First-principles data

Crystal  Space group  Functional  Modulus of rigidity [GPa]  E-modulus [GPa]
NiGa  P6/mmm, No. 191  r2SCAN  82  207
K6ZnGa4Ge17Si12  F-43m, No. 216  r2SCAN  47  114